Calculated properties

| Compound | Space group | Functional | Result |
|---|---|---|---|
| PdSiF6 | R-3 | r2SCAN shifted to the HSE06 gap | index of refraction at 589 nm for light polarized perpendicular to the c-axis 1.53; RI at 589 nm (along c) 1.54 |
| Zn3B7O13F | R3c | r2SCAN shifted to the HSE06 gap | index of refraction at 589 nm for light polarized perpendicular to the c-axis 1.68; RI at 589 nm (along c) 1.64 |
| Ca2AcCuS4 | Cmcm | r2SCAN shifted to the HSE06 gap | n_a(589 nm) 2.53; b-axis refractive index at 589 nm 2.50; RI at 589 nm (along c) 2.41 |
| Cd2GeSiAs4 | I-4 | r2SCAN+rVV10 shifted to the HSE06 gap | index of refraction at 589 nm for light polarized perpendicular to the c-axis 4.33; RI at 589 nm (along c) 4.48 |